reaction Ru(dmpd)2* + O* → Ru(CH3C(CH)CHC(CH2)CH3)(dmpd)* + OH* on Ru(0001), dmpd: 2,4-dimethylpentadienyl / harmonic transition-state theory on rev-vdW-DF2 (remark: this method missed its lab check on barriers; a lower path, on which other bonds change too, may exist; the barrier may be far too high, as the path may not begin at the reactant's lowest pose) / lg(kf/s⁻¹) at 200 °C, site-normalised, unit coverages -1.6 / lg(kf/s⁻¹) at 300 °C, site-normalised, unit coverages 1.0 / lg(kf/s⁻¹) at 400 °C, site-normalised, unit coverages 2.8
cubic MgZn3Se4 [No. 215], Be substitutional on Zn (Be_Zn), an ordered alloy, in the growth that favours it most, with chemical potentials relative to the elements of -0.17 eV for Be and 0 eV for Zn / r2SCAN with HSE06 band edges (remark: not checked against measurements) / formation energy E_f of the defect with charge +2 for a Fermi level at the top of the valence band 0.92 eV / formation energy E_f of the defect with charge 0 for a Fermi level at the top of the valence band 0.22 eV / E_form (EF at midgap) 0.22 eV
fluorinated monoclinic HfO2(-111), with 18.3 F per nm², surface F atom (bonded to Hf, and to Hf of the adsorbate; level with the adsorbate-free surface's top heavy atom; one of 2 alike) beside intact adsorbed HfI4, coverage 0.76 per nm² / r2SCAN+rVV10 (remark: the surface is metastable, as it has a lower form; at best metastable, as a reacted form is lower; a bond of the surface opens) / bond distance R(F–Hf) 2.03 Å / surface–adsorbate F–Hf bond length 2.18 Å
silanol-terminated SiO2 (α-cristobalite, (101) face) with 4.9 single ≡Si–OH sites per nm², C atom (in C3H9O4Si; bonded to 3 H and O) of the adsorbed product of the step O-SiHMe(OEt)* + O3 → O-SiH(OEt)(OOOMe)* (earlier: SiHMe(OEt)2 binds at O-H and loses OEt as EtOH), coverage 0.61 per nm² / HSE06 ΔSCF on r2SCAN+rVV10 geometries (remark: its lab check passed, but had no case like this; the product may have lower forms) / binding energy Eb of the carbon 1s level with respect to the vacuum level of the surface without adsorbates (calibrated to one measured line) 291.95 eV
substitutional Ru_Al at the coincidence boundary between NiAl (110) and two graphene sheets, one solute atom per 1.04 nm², matched at 9:20 surface cells, rotated by 30°, graphene strained by 0.8% and -1.2% / r2SCAN+rVV10 (remark: the same calculation in r2SCAN missed its lab check; an idealized interface, with no sites tried inside the graphene) / solute-induced change in the work of separation per solute atom in the Rice-Wang model, solute on the NiAl side after fracture (negative = embrittling) 0.01 eV / ΔW_sep/A, solute on the NiAl fracture surface 0.00 J m⁻²
Ag at the Σ7 (321)[-111] symmetric tilt grain boundary in bcc Mo, substituting for Mo, 1.08 solute atoms per nm² / PBEsol + Landauer transport (remark: the same calculation in r2SCAN missed its lab check on pure metals' clean boundaries; may not be converged) / solute-induced increase in specific grain boundary resistance 0.056 fΩ m² / specific resistance 0.794 fΩ m² / ⟨R⟩, average electron reflection probability 49.5 % / specific Landauer conductance (per unit area) 0.6229 ×10¹⁵ S/m²
Mo45Si30C25 in the amorphous state, melt-quenched / r2SCAN on PBEsol geometries (remark: some light atoms bonded to each other; a learned potential made the glass) / Fermi-level density of states 0.44 states/(eV atom)
hexagonal Ti (titanium) [No. 194], freestanding 2.9-nm-thick (10-11)-oriented thin film, 26 atomic layers, both faces Ti-terminated and cut 0.37 Å above the next layer / PBEsol on rescaled r2SCAN geometries (remark: functionals differ widely on its moments) / electronic density of states at the Fermi energy, N(EF) 1.16 states/(eV atom)
hydroxylated monoclinic ZrO2(-111), with 4.5 bridging OH per nm², Cl atom (bonded to Si) of intact adsorbed SiCl4, coverage 0.75 per nm² / HSE06 ΔSCF on r2SCAN+rVV10 geometries (remark: its lab check passed, but had no case like this; partly dissociated, with a bond stretched by over 18%; a bond of the surface opens) / binding energy Eb of the chlorine 2p3/2 level with respect to the vacuum level of the surface without adsorbates (calibrated to one measured line) 203.25 eV
theta-aluminum oxide, Si-Hf pair (Si_Al–Hf_Al), charge -1, spin 1/2, on the Al site with 4 O at a mean 1.77 Å and the Al site with 6 O at a mean 1.93 Å, about Cs symmetry, nucleus: Al with 6 O at 1.82 to 2.03 Å, 4.59 Å from the atom with the most spin / HSE06 (remark: the isotropic part lacks core polarization) / smallest-magnitude principal value of the ²⁷Al hyperfine tensor 40.1 MHz / principal ²⁷Al hyperfine coupling of second-largest magnitude 40.3 MHz / largest-magnitude principal component of A(²⁷Al) 46.0 MHz
adsorbed MoO2Br2 on the Mo–Si-terminated t-MoSi2(110) surface (t = tetragonal) / optB88-vdW//rev-vdW-DF2 (remark: the same calculation in rev-vdW-DF2 missed its lab check on binding energies) / adsorption free energy in the harmonic approximation at 200 °C and 10 Pa -2.51 eV / adsorption free energy in the harmonic approximation at 300 °C and 10 Pa -2.21 eV / adsorption free energy in the harmonic approximation at 400 °C and 10 Pa -1.92 eV
rutile germania [No. 136], Au substitutional on Ge (Au_Ge), net spin 0 μB at charge +1 and 1 μB at charge 0, in a metastable form at charge 0 / HISS (remark: such values missed their lab check) / reorganization energy in charge state +1, from the optimized geometry of charge state 0 1.27 eV / SHR in charge state +1, from the geometry of charge state 0 18 / effective mode energy in charge state +1, one-dimensional +1/0 configuration coordinate 67 meV / reorganization energy in charge state 0, from the optimized geometry of charge state +1 1.25 eV / SHR in charge state 0, from the geometry of charge state +1 19 / effective mode energy in charge state 0, one-dimensional +1/0 configuration coordinate 62 meV
gaseous Ti(NMe2)3(O2CH), name: tris(dimethylamido)(formato)titanium / G0W0@ωB97X-D3(BJ)//ωB97X-D3(BJ) (remark: not checked against measurements) / binding energy of occupied level 1 counted down from the HOMO, degenerate levels counted once 8.1 eV / binding energy of occupied level 2 counted down from the HOMO, degenerate levels counted once 8.4 eV / binding energy of occupied level 3 counted down from the HOMO, degenerate levels counted once 10.8 eV / binding energy of occupied level 4 counted down from the HOMO, degenerate levels counted once 11.0 eV / binding energy of occupied level 5 counted down from the HOMO, degenerate levels counted once 11.3 eV / binding energy of occupied level 6 counted down from the HOMO, degenerate levels counted once 11.5 eV
CuCl2(s) [C2/m], etch reaction CuCl2(s) + PEt3(g) → CuCl2(PEt3)(g) / HSE06-D3(BJ)//r2SCAN+rVV10 (remark: only r2SCAN+rVV10 has a lab check's verdict) / overall reaction energy, normalized per atom removed 0.06 eV
NiAl [Pm-3m], Re on Ni's site / r2SCAN (remark: not checked against measurements) / heat of solution of rhenium (references: bulk Re and bulk Ni) 1.32 eV
AlN (aluminum nitride), Zr-Ge pair (Zr_Al–Ge_Al), charge +1, spin 1/2, about Cs symmetry, nucleus: Al with 4 N at 1.87 to 1.92 Å, 2.94 Å from the atom with the most spin, mean of 2 alike / PBEsol on HSE06 geometries (remark: this charge is never the stable one) / aluminum-27 nuclear quadrupole coupling eQV_zz/h -4.49 MHz / Voronoi spin population of the atom 0.015 electrons
anatase TiO2(001) without adsorbates, etch step *Ti + *OH + HCl(g) → *Ti-Cl + H2O(g) (HCl turning OH into H2O; once the site has reacted with 1 HCl), 1.28 nm² cell / rev-vdW-DF2//r2SCAN+rVV10 (remark: not checked against measurements; a higher saddle may lie on the way; a lower path may exist; a spin crossing wasn't calculated; other bonds change too; the path doesn't form the gaseous product; the saddle covers only a later part of the step; the saddle covers only part of the step; the surface is metastable, as it has a lower form) / reverse activation energy from the adsorbed products 1.75 eV
reaction Pt(CH3)2(cod)* + O* → Pt(cyclo[CH2CH2CHCHCH2CHCHCH])(CH3)2* + OH* on Pt(111), cod: 1,5-cyclooctadiene / optB88-vdW//rev-vdW-DF2 (remark: this method puts whole depositions too far uphill; an adsorbate's ring lies on the surface, and has nearly left its metal) / energy change of the surface reaction, each species adsorbed on its own -0.37 eV
regular Si-Si bond site in the near-interface region of SiO2 on (001)-oriented Si0.5Ge0.5 pseudomorphically strained to Si, 1.6 Å into the Si0.5Ge0.5 from interface 1, total charge 0, reaction: Si-Si + HCl → Si-Cl + H-Si / r2SCAN (remark: one path at one site in one model; more than one step, with one saddle converged; only H's modes are counted; not checked against measurements) / ZPE correction to the forward barrier (H) -0.090 eV / zero-point energy contribution to the forward reaction barrier for deuterium -0.064 eV / ZPE correction to the reverse activation energy (H) -0.096 eV / zero-point correction to the reverse barrier with deuterium -0.068 eV / ZPE correction to ΔE_rxn with ordinary hydrogen (protium) 0.006 eV / ΔE_ZPE (reaction, D) 0.004 eV
bare TiN(100), Co atom (in C11H10Co2O5; bonded to 5 C and Co) of the adsorbed product of the step CCTBA → CO* + C11H10Co2O5* (CCTBA dissociates at its Co-C bond), coverage 0.86 per nm² / r2SCAN+rVV10 (remark: the product may have lower forms) / shortest Co–C bond 1.72 Å / d_max(Co–C) 1.98 Å / internuclear distance of the cobalt-cobalt bond 2.45 Å / height relative to the topmost heavy atom of the surface before adsorption 4.0 Å
the reaction 1/2 [Cu(iPr-amd)]2(g) + 1/2 AlCl3(g) → Cu(s) + 1/2 AlCl(g) + CH3CH(CH3)NC(CH3)NC(CH3)CH3(g) + HCl(g), iPr-amd: N,N'-diisopropylacetamidinate / r2SCAN+rVV10//rev-vdW-DF2 (remark: this method missed its lab check, putting depositions too far uphill) / ΔE_elec of reaction 2.46 eV / free energy of reaction, ΔGr, at 200 °C and a partial pressure of 1 bar for each gas 1.05 eV / free energy of reaction, ΔGr, at 300 °C and a partial pressure of 1 bar for each gas 0.79 eV / free energy of reaction, ΔGr, at 400 °C and a partial pressure of 1 bar for each gas 0.53 eV
Si self-diffusion along the Σ3 (112)[1-10] symmetric tilt grain boundary in diamond-cubic Si, charge 0 / DD-PBE0 (remark: not checked against measurements) / total activation energy for diffusion along [1-10] 2.71 eV / total activation energy for diffusion along [11-1] 3.68 eV
H-passivated diamond(111) surface, with every outermost C atom capped by one H, ordered monolayer of the alkyne C12H5F17 (C-H* + R-C≡CH → C-CH=CHR*, R = 1H,1H,2H,2H-perfluorodecyl), 3.65 molecules per nm², 2 per cell / rev-vdW-DF2 (remark: this kind of calculation missed its lab check; such changes were mostly too negative) / work function shift ΔΦ on coating (vacuum-level step, excluding band bending) 1.35 eV
the gas-phase oxidative addition Ru(cod)(CO)2 + CH4 → RuH(CH3)(cod)(CO)2, cod: 1,5-cyclooctadiene / ωB97X-D3(BJ) / ΔS_rxn at 298 K and 1 bar -150.9 J/(mol K) / zero-point energy difference (products minus reactants) 6.1 kJ/mol